First-principles data

the intermediate in the aqueous oxidation of the Si-H bond of Si(SiH3)2(OH)-H (a cluster model of silicon) by ClO⁻, 3 further explicit waters, etchant at 1 mol/L, multistep oxidation; at this point: adduct by ωB97M-V/SMD//B3LYP-D4 -> Si-H Wiberg bond order (bond to the leaving group) 0.90, intrinsic atomic orbital charge on the central Si 0.71 e, intrinsic atomic orbital charge on the leaving H -0.17 e
second transition state in the aqueous cleavage of the Si-H bond of Si(OH)-H on an edge of a ten-atom cage cut from silicon and capped with H, as on a (100) face (a cluster model of silicon) by NH2O⁻, 3 further explicit waters, etchant at 1 mol/L, associative path; at this point: Si-H breaks and 2 H transfers by ωB97M-V/SMD//B3LYP-D4 -> Si-H Wiberg bond order (bond to the leaving group) 0.21, intrinsic atomic orbital charge on the central Si 1.03 e, intrinsic atomic orbital charge on the leaving H -0.32 e
second transition state in the aqueous oxidation of the Si-H bond of Si(SiH3)3-H (a cluster model of silicon) by H2O2, 2 further explicit waters, etchant at 1 mol/L, multistep oxidation; at this point: H-O forms, Si-H breaks and O-O breaks by ωB97M-V/SMD//B3LYP-D4 -> Si-H Wiberg bond order (bond to the leaving group) 0.70, intrinsic atomic orbital charge on the central Si 0.35 e, intrinsic atomic orbital charge on the leaving H -0.11 e
second intermediate in the aqueous cleavage of the Si-H bond of Si(OH)3-H by acid hydrolysis with H3O⁺, 3 further explicit waters, etchant at 1 mol/L, associative path; at this point: adduct by ωB97M-V/SMD//B3LYP-D4 -> Si-H Wiberg bond order (bond to the leaving group) 0.83, intrinsic atomic orbital charge on the central Si 1.65 e, intrinsic atomic orbital charge on the leaving H -0.23 e
transition state in the aqueous oxidation of the Si-H bond of SiH-H on an edge of a ten-atom cage cut from silicon and capped with H, as on a (100) face (a cluster model of silicon) by H2O2 with HCl, 3 further explicit waters, etchant at 1 mol/L, its parts already together, one-step oxidation; at this point: Si-O forms, H-O forms, Si-H breaks, O-O breaks and H transfer by ωB97M-V/SMD//B3LYP-D4 (remark: probably too high, as this functional overestimates saddles with a long O-O bond) -> Si-H Wiberg bond order (bond to the leaving group) 0.67, intrinsic atomic orbital charge on the central Si 0.29 e, intrinsic atomic orbital charge on the leaving H -0.02 e, Si-O Wiberg bond order (forming bond) 0.11
second transition state in the aqueous oxidation of the Si-H bond of SiH(SiH3)F-H (a cluster model of silicon) by peracetic acid, 3 further explicit waters, etchant at 1 mol/L, multistep oxidation; at this point: H-O forms, Si-H breaks, O-O breaks and H transfer by ωB97M-V/SMD//B3LYP-D4 -> Si-H Wiberg bond order (bond to the leaving group) 0.61, intrinsic atomic orbital charge on the central Si 1.01 e, intrinsic atomic orbital charge on the leaving H -0.20 e
transition state in the aqueous oxidation of the Si-H bond of Si-H at a corner of a ten-atom cage cut from silicon and capped with H, as on a (111) face (a cluster model of silicon) by H2SO5, 3 further explicit waters, etchant at 1 mol/L, its parts already together, one-step oxidation; at this point: Si-O forms, H-O forms, Si-H breaks, O-O breaks and H transfer by ωB97M-V/SMD//B3LYP-D4 (remark: probably too high, as this functional overestimates saddles with a long O-O bond) -> Si-H Wiberg bond order (bond to the leaving group) 0.67, intrinsic atomic orbital charge on the central Si 0.05 e, intrinsic atomic orbital charge on the leaving H 0.01 e, Si-O Wiberg bond order (forming bond) 0.10
intermediate in the aqueous cleavage of the Si-H bond of Si(OSiH3)2(SiH3)-H (a cluster model of silicon's native oxide) by HF2⁻ with NH4⁺, 3 further explicit waters, etchant at 1 mol/L, its parts already together, associative path; at this point: adduct by ωB97M-V/SMD//B3LYP-D4 -> Si-H Wiberg bond order (bond to the leaving group) 0.87, intrinsic atomic orbital charge on the central Si 1.22 e, intrinsic atomic orbital charge on the leaving H -0.20 e, Si-F Wiberg bond order (new bond) 0.37